the gas-phase dissociative ionization e⁻ + SnCl3(OiPr) → SnCl3⁺ + OiPr + 2 e⁻ / ωB97M-V//ωB97X-D3(BJ) (remark: not checked against measurements) / thermodynamic threshold energy at 0 K: 11.82 eV
Cl at the (10-11)[1-210] symmetric tilt grain boundary in hcp Ru, on Ru sites, solute coverage 1.52 atoms/nm² / r2SCAN + Landauer transport (remark: this method missed its lab check on pure metals' clean boundaries; may not be converged) / impurity-induced excess boundary resistance (resistance × area): 0.172 fΩ m² / Sharvin-corrected specific resistance: 0.456 fΩ m² / average electron reflection coefficient: 42.6 % / Landauer G/A: 0.9329 ×10¹⁵ S/m²
gas-phase ion-pair formation e⁻ + AsH2(OtBu) → AsH2⁻ + OtBu⁺ (rearranged) + e⁻ / CCSD(T)//ωB97X-D3(BJ) (remark: not checked against measurements) / thermodynamic threshold energy at 0 K: 7.57 eV
gaseous MoO(Me-amd)2, name: bis(N,N'-dimethylacetamidinato)oxomolybdenum / binary-encounter-Bethe (BEB) theory on Hartree-Fock orbitals with an ωB97M-V threshold (remark: not checked against measurements; Hartree-Fock's electronic state may differ from DFT's) / total ionization cross section at an incident electron energy of 50 eV: 31.5 Å² / total ionization cross section at an incident electron energy of 70 eV: 33.9 Å² / total ionization cross section at an incident electron energy of 100 eV: 33.5 Å² / total ionization cross section at an incident electron energy of 200 eV: 27.2 Å² / total ionization cross section at an incident electron energy of 500 eV: 16.2 Å² / total ionization cross section at an incident electron energy of 1000 eV: 9.88 Å²
SiClI adsorbed on Si-terminated IrSi(011) (axes b < a < c) / rev-vdW-DF2 / net adsorbate charge (Bader partitioning of the electron density): 0.55 e / adsorption-induced work function shift Δφ for a surface area of 1.57 nm² per adsorbate: -0.08 eV / highest adsorbate normal-mode frequency (harmonic approximation): 534 cm^-1
amorphous InGaZnO<sub>4</sub>, O atom (bonded to 1 In, 1 Ga and 1 Zn; 3.37 Å from the defect) at interstitial H (charge -1; as H on metal; nearest metals Zn at 1.6 Å, Ga at 1.9 Å, Zn at 2.7 Å, Zn at 3.0 Å and Zn at 3.6 Å) / r2SCAN meta-GGA (remark: such values missed their lab check; a learned potential made the glass; usually not the lowest form at this charge) / ¹⁷O quadrupole coupling constant (C_Q): 4.14 MHz / quadrupolar asymmetry parameter η<sub>Q</sub>: 0.37
otherwise clean AlAs(110), reaction PH3(g) + CH3* → PH2* + CH4(g) (exchange with a surface group; the molecule's H atom bonds to the surface group's C atom, and the rest of the molecule stays on the surface) at a surface Al atom, a neighbouring As bears H, 1.36 nm² cell / RPBE//r2SCAN+rVV10 (remark: not checked against measurements) / activation barrier relative to the adsorbed state: 1.16 eV / relative energy of the transition state (zero = separated reactants): 0.68 eV / E<sub>a</sub>,rev (from adsorbed products): 1.04 eV
SiOH(ads) → OH(ads) + Si(ads) on the Mo(110) surface / harmonic transition-state theory on optB88-vdW//rev-vdW-DF2 (remark: the same calculation in rev-vdW-DF2 missed its lab check on barriers) / log10 of the forward rate constant in s⁻¹ at 200 °C: 4.3 / log10 of the forward rate constant in s⁻¹ at 300 °C: 5.6 / log10 of the forward rate constant in s⁻¹ at 400 °C: 6.6 / log10 of the reverse rate coefficient in s⁻¹ per surface site at 300 °C, for unit coverages of the reacting species: 4.0